Computed values

Within HSE06, NbAgRu (space group #194) (lattice parameters set to NbCuAg values) is found to have a theoretical Eg of 0.00 eV. Within HSE06+D3(BJ), BiSbSeTe2 (space group #12) is found to have a theoretical Eg of 0.23 eV. Within LAK, Mg2Si (space group #225) ([001], [110] shear strain component = +3%) is found to have a theoretical Eg of 0.62 eV. Measurements on unstrained Mg2Si (antifluorite, Fm-3m) find a band gap of 0.77 eV (0 K). BaIn2Te4 (space group #125) was studied in HSE06, where its theoretical Eg equals 1.57 eV. Cu7Ge (space group #225) ([110], [001] shear strain component = +0.75%) was studied in HISS+SOC, where its theoretical Eg equals 0.00 eV. beta-BeO ((001)-plane biaxial strain: +2.4%, cell clamped out of plane) was studied in HSE06, where its theoretical Eg equals 8.67 eV. Experiment gives unstrained BeO (wurtzite, P63mc) a band gap of 10.59 eV. La2Rh3Ni (space group #166) was studied in PBEsol+DMFT, where its theoretical Eg equals 0.00 eV. TaNb2Mo (space group Immm) was studied in r²SCAN, where its theoretical Eg equals 0.00 eV.